Calculated properties

crystal	space group	method	result
Bi2La6SnTe3	C2/m	r2SCAN+rVV10	N_5d(EF) of La in states/(eV·La atom) 0.56; N_4f(EF) of La in states/(eV·La atom) 0.094; N_5s(EF) of Sn in states/(eV·Sn atom) 0.002; N_5p(EF) of Sn in states/(eV·Sn atom) 0.13; N_6s(EF) of Bi in states/(eV·Bi atom) 0.002; N_6p(EF) of Bi in states/(eV·Bi atom) 0.084
Ba3Lu2O5Te	P4/mmm	r²SCAN	E_above_hull 0.0 meV per atom; cohesive energy of the solid 6.03 eV atom⁻¹; ρ_calc 7.18 g cm⁻³; formation energy E_f calculated with spin–orbit coupling (SOC) -3.183 eV atom⁻¹
Hg2O6PbTe	R-3	r²SCAN	mh* (ab plane) 1.4 m₀; effective mass of holes in the c direction 1.5 m₀
Y3Si4	Cmcm	r²SCAN	shear modulus μ 58.4 GPa; Young's modulus 141 GPa; Poisson ratio 0.20; ρ_calc 4.37 g cm⁻³; B 79.1 GPa; universal anisotropy index A^U 0.22
Re2Sb4O13	P-1	r2SCAN+rVV10	mean net atomic charge of Re from Bader analysis 2.92 e; mean net atomic charge of Sb from Bader analysis 2.05 e; mean net atomic charge of O from Bader analysis -1.08 e
HoK3La2Te6	C2/m	r2SCAN+rVV10	mean atoms-in-molecules (AIM) basin volume for K 22.5 Å^3; mean atoms-in-molecules (AIM) basin volume for La 23.7 Å^3; mean atoms-in-molecules (AIM) basin volume for Ho 17.8 Å^3; mean atoms-in-molecules (AIM) basin volume for Te 52.1 Å^3
Nb5Mo4Cu	P4/mmm	r²SCAN	free-carrier plasma frequency 5.15 eV; vF,rms 4.69 ×10⁵ m/s; bulk resistivity × electron mean free path 10.0 ×10⁻¹⁶ Ω m²; lowest plasma frequency ωp 3.86 eV; ωp,max 5.69 eV; best-axis ρλ 8.19 ×10⁻¹⁶ Ω m²
MgZrPd	P-62m	r²SCAN	ε′(633 nm) -12; dielectric loss factor ε″ at 633 nm wavelength 20